FeNiRh2 (space group P4/mmm, tetragonal); r2SCAN meta-GGA; iron 3d occupation number per atom 6.5; occupied Fe 3d band centre relative to EF -3.40 eV; nickel 3d occupation number per atom 8.7; occupied Ni 3d band centre relative to EF -1.94 eV; rhodium 4d occupation number per atom 8.3; occupied Rh 4d band centre relative to EF -2.73 eV
Na2BaP2O7 (space group R32); r2SCAN meta-GGA; m*_DOS (electrons) 0.60 mₑ; effective conduction band density of states (300 K) 1.2e+19 cm⁻³; energy separation to the next conduction band 2.14 eV; mh* 10 mₑ; valence band DOS mass 16 mₑ; effective DOS Nv (T = 300 K) 1.5e+21 cm⁻³
Ti2RhGa (space group Cmmm); r2SCAN meta-GGA; (ρλ)_max (worst transport axis) 19.0 ×10⁻¹⁶ Ω m²
Cu2NiSiO5 (space group C2/m, monoclinic); r²SCAN+U; dE_g/dP 0.7 meV/GPa; calculated slope of Eg versus the natural logarithm of volume -0.09 eV; calculated change in the smallest direct energy gap per unit volumetric strain -0.23 eV; logarithmic derivative of the magnetic moment with respect to volume 0.06; bulk modulus of elasticity 123 GPa
Sc3NiAu2Zn3 (space group P-62m, hexagonal); r2SCAN meta-GGA; zinc 3d occupation number per atom 10; occupied Zn 3d band centre relative to EF -7.31 eV
Ce2BrCl5 (space group Pm, monoclinic); r²SCAN+U; Ce–Cl nearest-neighbor distance 2.91 Å; Ce–Br nearest-neighbor distance 3.06 Å
Sr4HgSn2 (space group R-3m, rhombohedral); r2SCAN meta-GGA; electric field gradient (EFG) Vzz at tin nuclei 0.83 ×10²¹ V/m²; η of the EFG at Sn 0.00
Sr2MgCu4Si3 (space group P-4m2, tetragonal); r2SCAN meta-GGA; Cu–Si nearest-neighbor distance 2.41 Å; Mg–Cu nearest-neighbor distance 2.54 Å; Sr–Cu nearest-neighbor distance 3.20 Å